Calculated properties

GaBCO, nanosheet, on the lattice of AlBCO by r²SCAN (remark: doubtful) -> IP 6.6 eV
ordered W₀.₅Mo₀.₅Se₂, nanosheet, +1.5% uniaxial strain in its plane, at right angles to a shortest lattice vector, other dimensions held by HSE06@PBE -> IP 5.4 eV
ZrPtS2Se2, sheet by HSE06@PBE (remark: doubtful) -> IP 6.3 eV
PbSeO₃, nanosheet by PBEsol -> IP 6.0 eV
W₂MoS₃Se₃, nanosheet, +1% biaxial strain in its plane by PBEsol (remark: doubtful) -> IP 5.4 eV
SnGe5O3Se3, sheet by HSEsol (remark: doubtful) -> IP 5.6 eV
CdNi₂Br₆, nanosheet by PBEsol -> IP 6.0 eV
ordered Sb₂Se₀.₅Te₂.₅, nanosheet by PBEsol+SOC -> IP 5.0 eV